First-principles data

Calculations on thermal atomic layer deposition of TiAl on the Al-terminated (110) surface of γ-TiAl by sequential exposure to TiF4 and Al(CH3)3 (doses: 10 Pa for 2 s then 100 Pa for 10 s, with 5 s purges) with a mean-field microkinetic model on rev-vdW-DF2 (worse than guessing on published processes) (remark: this model missed its lab check; saturation is unsure, as dense layers rebuild the surface; no growth of TiAl, with solid TiC favoured; that may be false, as this functional puts deposition too far uphill; not yet steady) yield a net growth per cycle (GPC) of Al at 100 °C of -0.021 atoms/nm², a net growth per cycle (GPC) of Ti at 100 °C of 0.018 atoms/nm², a net growth per cycle (GPC) of Al at 200 °C of 0.012 atoms/nm² and a net growth per cycle (GPC) of Ti at 200 °C of 0.022 atoms/nm². Calculations on an O atom (bonded to 1 In, 1 Ga and 2 Zn; 2.56 Å from the defect) at an O vacancy holding one H (charge -1; as H on metal; the missing O was bonded to 1 Ga and 2 Zn; nearest metals Ga at 1.5 Å, Zn at 1.7 Å, Zn at 1.8 Å, Zn at 2.7 Å and Ga at 3.3 Å) in amorphous In-Ga-Zn oxide (In:Ga:Zn = 1:3:6) with LAK on r2SCAN geometries (remark: such values missed their lab check; a learned potential made the glass; metals trap two of the electrons, and in HSE06 such forms are almost never as stable as charge +1) yield a nuclear quadrupole coupling constant C_Q of ¹⁷O of -2.45 MHz. With PBEsol on r2SCAN+rVV10 geometries, we obtain for a vacancy of O at the 180° domain wall on (100) in polar orthorhombic (Pca21) ZrO2 (with the tetragonal pattern kept and the polar layers in register, charge 0, defect at (0.25, 0.75, 0.25) of the non-polar parent's cell, 3-fold O site, one defect per 51 Å² of wall) (remark: not checked against measurements) an absolute energy difference between the two domains of 0.002 eV. With r2SCAN on HSE06 geometries, we obtain for the point defect V_B in BN [#216] (charge -2, spin 1/2, about C3v symmetry, nucleus: B with 4 N at 1.52 to 1.59 Å, 1.52 Å from the atom with the most spin, mean of 3 alike) (remark: in a test radical the isotropic part was over 25% off the all-electron value) a ¹¹B Fermi contact term A_iso of -21.3 MHz and a ¹¹B anisotropic hyperfine constant b (A∥ = a + 2b) of 2.66 MHz. Calculations on the gas-phase reaction Sc(NEtMe)3 → Sc(NHMe)(NEtMe)2 + C2H4 with CCSD(T)//PBE0-D3(BJ) (remark: not checked against measurements) yield a reaction enthalpy change, ΔH_rxn (298 K) of 82.8 kJ mol⁻¹. With optB88-vdW//r2SCAN+rVV10, we obtain for the reaction O-H* + Hf(NMe2)4 → O-Hf(NMe2)3* + HNMe2 (Hf(NMe2)4 = tetrakis(dimethylamido)hafnium) at a full inhibitor layer of acetic acid (bound by AcOH + OH* → C2H3O2* + H2O; 3.9 per nm²), less one molecule per cell, on amorphous Ta2O5 with 4.7 OH per nm² (1.27 nm² cell) (remark: not checked against measurements; from a constrained structure, not a true saddle; one patch of a glass that a learned potential made; the slab has a lower form) an E_TS relative to the separated reactants of -1.81 eV. With RPBE//r2SCAN+rVV10, we obtain for the reaction Mo(NMe2)4 → C8H23MoN4* + H* (by C-H scission; Mo(NMe2)4 = tetrakis(dimethylamido)molybdenum) on clean molybdenum (110) surface (cell footprint 1.12 nm²) (remark: r2SCAN+rVV10 missed its lab check on barriers; other bonds change too) an E_TS relative to the separated reactants of 0.09 eV. Calculations on Cu occupying an interstitial site at an APB on the (110) plane of GaP [#216] (after lateral slip from the ideal stacking, q = +1, E − E_bulk, with E_bulk at its most stable bulk site) with r2SCAN (VASP) (remark: not checked against measurements) yield a site energy ΔE for 4-fold P coordination, 6.8 Å from the central plane of the planar defect of 0.012 eV.